DFT results

Formula & Symmetry & Method & Result \\
\hline
tetragonal Sb₄SeY₅ & I4/mmm & r2SCAN+rVV10 & average interband ε₂ between 800 and 2500 nm 5.0 \\
monoclinic BaCoO₅Ta & C2/c & HSE & calculated direct gap Eg^dir 2.81 eV; calculated electronic band gap Eg with SOC included 2.71 eV \\
rhombohedral Mg₂Pd₃Si & R3̄m & r²SCAN & palladium 4d density of states at the Fermi energy per eV per palladium atom 0.12; silicon 3p density of states at the Fermi energy per eV per silicon atom 0.29 \\
orthorhombic Ba₂F₆Pt & Cmce & r2SCAN shifted to the HSE06 gap & long-wavelength refractive index 1.58; electronic part of the relative permittivity (εel) 2.51; index of refraction n for 589 nm light 1.60; Δn (long-wavelength limit) 0.003; optical anisotropy Δn (589 nm) 0.003; constringence 63 \\